dangling bond on an As atom back-bonded to one As, one Ga and one In, near the interface between Al2O3 and In0.5Ga0.5As(001) terminated by As, 1.3 Å into the In0.5Ga0.5As from interface 1, the upper As-terminated (001) face of In0.5Ga0.5As against Al2O3, total charge 0, reaction: As-H + H′2 → As-H′ + HH′ by HISS (remark: one path at one site in one model; not checked against measurements) => forward barrier 2.53 eV, reverse barrier 1.98 eV, reaction energy (final less initial state) 0.55 eV
gaseous O2CH, name: the neutral radical of the formato ligand by r²SCAN-D4//ωB97X-D3(BJ) (remark: this method's mean absolute error is over its lab check's limit) => adiabatic electron affinity 3.20 eV
Al(CH3)2ClI* → Al(CH3)2I* + Cl* on the Al-terminated Al3Ti(110) surface by optB88-vdW//rev-vdW-DF2 (remark: this method puts whole depositions too far uphill; an adsorbate has partly split) => reaction energy (each species adsorbed separately) 0.12 eV
RuAl (Pm-3m), randomly placed interstitial H atoms, 11.8 per 100 lattice sites by PBEsol => shortest distance from H to the nearest H 1.83 Å, shortest distance from H to the nearest Al 1.81 Å, shortest distance from H to the nearest Ru 1.66 Å, shortest distance from Al to the nearest Al 2.79 Å, shortest distance from Al to the nearest Ru 2.45 Å, shortest distance from Ru to the nearest Ru 2.86 Å
HZO (Pc, #7), copper-for-hafnium substitution (Cu_Hf), polar orthorhombic phase, Hf and Zr in alternate (001) planes, charge -1, spin 1, about C1 symmetry, nucleus: Zr with 7 O at 2.04 to 2.28 Å, 3.5 Å from the atom with the most spin by PBEsol on HSE06 geometries (remark: hardly checked against measurements for such a metal; the isotropic part is numerically unsure by about 3 MHz; the isotropic part lacks core polarization) => isotropic ⁹¹Zr hyperfine coupling a -4.21 MHz
Mo(CO)6 adsorbed on a bare NiSi(010) slab, Pnma convention with the shortest lattice constant along b, undissociated, 0.89 molecules/nm² by r²SCAN+rVV10 (remark: not checked against measurements; the thin slab distorts; the surface is metastable, as it has a lower form; at best metastable, as a reacted form is lower in r2SCAN+rVV10; a bond of the surface opens) => adsorption energy (negative if bound) -1.80 eV
β-Ga2O3 (C2/m) containing Zr_Ga defects at 9.5×10²⁰ cm⁻³ (2.5% of all Ga sites), periodic neutral impurity centers, 6 O in the first coordination shell, pristine r2SCAN lattice vectors, non-SOC calculation by LAK on r²SCAN geometries (remark: not checked against measurements) => number of free electrons per dopant 1
NbCl5 adsorbed on Ru(0001)-(2×2)-O with 0.25 ML O in hcp hollows, undissociated, 0.99 molecules/nm² by r²SCAN+rVV10 => net Bader charge on the adsorbate -0.34 e, work function change on adsorption 0.57 eV
O_Si defect 5.1 Å beneath the Si/Ti-terminated (0001) surface of Ti5Si3, off-site relaxation of O by BEEF-vdW on rescaled rev-vdW-DF2 geometries (remark: the same calculation in rev-vdW-DF2 missed its lab check on pure metals) => substitution energy (O taken from gaseous H2O minus H2, Si returned to solid Si) 1.47 eV
the reaction TiCpCl3* + Si* → TiCpCl2* + SiCl* on Si-terminated C54-TiSi2(111) by rev-vdW-DF2 (remark: this method puts whole depositions too far uphill; the surface itself rearranges) => reaction energy (each species adsorbed separately) -0.34 eV
freestanding HfO2 membrane with (201) faces and 5 cation layers, derived from the antipolar orthorhombic Pbca polymorph, indices defined for lattice constants 10.0, 5.2, 5.0 Å, nothing adsorbed by one-shot HSE06 on r²SCAN+rVV10 orbitals and geometries (remark: this method missed its lab check; it may have no barrier to the lower form; only metastable; the k-mesh can miss a band edge) => ionisation energy (from the bulk band edge, face with the higher vacuum level) 7.91 eV, ionisation energy (from the bulk band edge, face with the lower vacuum level) 7.57 eV
Sc-doped monoclinic Hf0.5Zr0.5O2 (P21/c) with Sc on 6.25% of cation sites and charge-compensating vacancies on 1.56% of O sites, in-plane cell vectors of the polar phase's (111) plane scaled by +3% biaxial strain, own orientation of lowest energy, one special quasi-random Hf15Zr15Sc2O63 cell by r²SCAN+rVV10 => mean Bader charge of Sc 2.11 e, mean Bader charge of Hf 2.72 e, mean Bader charge of Zr 2.68 e, mean Bader charge of O -1.35 e